First-principles data

KGaPH [P3m1, No. 156]
functional: HSE
calculated lowest direct bandgap: 2.71 eV
calculated E_g (with SOC): 2.68 eV
ρ: 2.90 g/cm^3
energy relative to competing phases: -40 meV atom⁻¹

Tb3CuGa3 [C2/m, No. 12]
functional: r²SCAN
remark: 4f moments left out
total magnetic moment per atom: 0.00 μB per atom

Sc2MoO6 [P321]
functional: r2SCAN+U
V/N: 11.6 Å³/atom

Cd2Zn2TeSe3 [C2, No. 5]
functional: HSEsol
calculated lowest direct bandgap: 1.68 eV
ρ: 5.68 g/cm^3
energy relative to competing phases: 26 meV atom⁻¹

InSb2Te [P-3m1, No. 164]
functional: r2SCAN+rVV10
rigidity modulus: 16 GPa
Young's modulus: 39 GPa

Ba3CrSe5(10-11) slab [P63/mcm, No. 193]
functional: r²SCAN
remark: perhaps lowered by a distortion
surface energy per unit area: 0.53 J/m^2

Nb5W3 [Im-3m, No. 229]
functional: r²SCAN
compression modulus: 222 GPa

Chevrel-phase NdMo6S8, wavelength: 633, thickness: 10
functional: r2SCAN+rVV10, from the optical spectrum
Drude plasma energy ħω_p: 1.48 eV

NbNiAs [Pnma, No. 62]
functional: r²SCAN
enthalpy of formation: -0.59 eV per atom

NiZnGa [P42/mmc, No. 131]
functional: r2SCAN with the coupling to phonons
Sommerfeld constant γ from r2SCAN: 3.25 mJ/(mol K²)

TmMn2O5 [Pbam, No. 55]
functional: HSE
remark: 4f levels left out
calculated lowest direct bandgap: 3.05 eV

HfTaPt6 [P63/mmc, No. 194]
functional: GGA-PBEsol
compression modulus: 275 GPa